{"formula": "Al₄NiCoRh₂", "sg": "P4/mmm", "xc": "r2SCAN meta-GGA", "average DOS within approximately ±0.2 eV of the Fermi level [states/eV per atom]": 0.392}
{"formula": "CsCl-type PdMn", "case": "+2.4% (001) biaxial strain, out-of-plane dimension fixed", "lab value": "unstrained PdMn (CuAuI type, P4/mmm): ordered moment = 4.4 μB (for Mn, 298 K, neutron diffraction)", "xc": "r2SCAN meta-GGA", "remark": "not the ground state", "average DOS within approximately ±0.2 eV of the Fermi level [states/eV per atom]": 0.480, "mean Fermi speed [10⁵ m/s]": 5.689, "spin polarization P close to the Fermi level [%]": -39.87, "largest on-site spin moment [μ_B]": 4.308, "local orbital moment on the most magnetic species [μ_B]": 0.000, "avg. in-plane stress (+ = tension) [GPa]": 5.003}
{"formula": "In₂PdNi₂", "sg": "P3m1", "xc": "r2SCAN+rVV10", "average DOS within approximately ±0.2 eV of the Fermi level [states/eV per atom]": 0.525}
{"formula": "Rh₂FeHf₃", "sg": "P4/mmm", "case": "-1.2% equibiaxial strain in (001)", "xc": "DFT (PBEsol)", "average DOS within approximately ±0.2 eV of the Fermi level [states/eV per atom]": 0.710, "spin polarization P close to the Fermi level [%]": 11.63, "largest on-site spin moment [μ_B]": 0.238, "avg. in-plane stress (+ = tension) [GPa]": -2.272}
{"formula": "In3Al2As5", "sg": "R-3m", "xc": "DFT (PBEsol)", "average DOS within approximately ±0.2 eV of the Fermi level [states/eV per atom]": 0.520}
{"formula": "AlGa₃Au₂Ca₂", "sg": "Cm", "xc": "DFT (PBEsol)", "average DOS within approximately ±0.2 eV of the Fermi level [states/eV per atom]": 0.309}
{"formula": "SnFe₃", "sg": "P6₃/mmc", "case": "fixed Fe₃Ga cell", "lab value": "unstrained SnFe3 (D0_19, P63/mmc): ordered moment = 2.27 μB (for Fe, 77 K)", "xc": "r2SCAN meta-GGA", "average DOS within approximately ±0.2 eV of the Fermi level [states/eV per atom]": 0.463, "spin polarization P close to the Fermi level [%]": -7.99, "largest on-site spin moment [μ_B]": 2.366}
{"formula": "FeB-type MnB", "sg": "Pnma", "case": "+1.5% biaxial strain in the (010) plane, other dimensions held", "xc": "r2SCAN meta-GGA", "average DOS within approximately ±0.2 eV of the Fermi level [states/eV per atom]": 0.241, "spin polarization P close to the Fermi level [%]": -25.85, "largest on-site spin moment [μ_B]": 2.340, "E(ε) − E(0) [meV per atom]": 6.623, "avg. in-plane stress (+ = tension) [GPa]": 8.418}